DFT results

TiSn$_{3}$Se$_{8}$ (#10), uniaxial strain ∥ [100]: +2.4% by LDA → density of states within about 0.4 eV of the Fermi level 0.307 states/eV per atom
NbNi$_{2}$Ga (#71) by PBEsol → density of states within about 0.4 eV of the Fermi level 0.672 states/eV per atom
HfMoSn2S8 (C2/m) by mBEEF → density of states within about 0.4 eV of the Fermi level 0.432 states/eV per atom
Y$_{2}$ScPt$_{6}$Pd$_{3}$ (#12), -1.5% equibiaxial strain in (010) by PBEsol → density of states within about 0.4 eV of the Fermi level 0.669 states/eV per atom, energy relative to the unstrained cell 7.773 meV/atom, mean in-plane stress, positive in tension -5.159 GPa
W$_{6}$PbGe$_{2}$P$_{3}$ (#35) by r²SCAN → density of states within about 0.4 eV of the Fermi level 0.438 states/eV per atom, highest zone-centre vibration of the computed cell 397.9 cm⁻¹, energy of mixing from W2GeP and W2PbP in the P4mm structure 82.35 meV/atom
Hf$_{3}$ZrV$_{2}$N$_{6}$ (#187), in the Hf$_{3}$ZrNb$_{2}$N$_{6}$ lattice by r²SCAN → density of states within about 0.4 eV of the Fermi level 0.527 states/eV per atom
SrZnCdGeSi (#5) by r2SCAN+SOC → density of states within about 0.4 eV of the Fermi level 0.211 states/eV per atom
Ba$_{2}$CuAu (#194) by HSE06 → density of states within about 0.4 eV of the Fermi level 0.613 states/eV per atom, shear modulus (Hill average) 7.97 GPa, Young's modulus (Hill average) 20.84 GPa, elastic constant C11 42.28 GPa, elastic constant C12 18.35 GPa, elastic constant C13 7.87 GPa
MgSc$_{2}$CSn (#123) by BEEF-vdW → density of states within about 0.4 eV of the Fermi level 0.208 states/eV per atom
Ta$_{2}$MoWN$_{4}$ (#38) by r²SCAN → density of states within about 0.4 eV of the Fermi level 0.387 states/eV per atom, highest zone-centre vibration of the computed cell 630.1 cm⁻¹, energy of mixing from Mo3WN4 and Ta3WN4 in the P-6m2 structure -1.009 meV/atom
Ta2Nb3W (Cmmm) by PBEsol → density of states within about 0.4 eV of the Fermi level 1.177 states/eV per atom, shear modulus (Hill average) 52.35 GPa, Young's modulus (Hill average) 145.0 GPa, highest zone-centre vibration of the computed cell 225.0 cm⁻¹, energy of mixing from Nb5W and Ta5W in the Cmmm structure -1.252 meV/atom, Poisson's ratio (Hill average) 0.385
Ag$_{4}$O$_{3}$ (#141) by HISS → density of states within about 0.4 eV of the Fermi level 0.298 states/eV per atom